DFT results

Calculations on La₈GeSe₄S₃ (R3̄m) with LDA yield a formation energy per atom of -2.03 eV per atom.
Calculations on a (100) film of Rh4NiZn (about 13 Å thick (on the ordered crystal's own axes), with Co for the outermost Ni) with PBEsol yield an electronic density of states near the Fermi level (within about 0.2 eV) of 1.557 states/eV per atom, a near-E_F spin polarization of -0.11 % and a maximum local spin moment of 1.694 μB.
Calculations on a neutral oxygen vacancy (site 4 of 4) in Mg₄SnSiO₈ (P3m1) (42-atom cell, from the pure elements) with LDA (remark: doubtful: it includes the strain energy of another functional's geometry) yield an E_f of 3.64 eV.
Calculations on the LuPo (110) surface (Fm3̄m) (10.9 Å film) with PBEsol yield an electronic density of states near the Fermi level (within about 0.2 eV) of 0.930 states/eV per atom.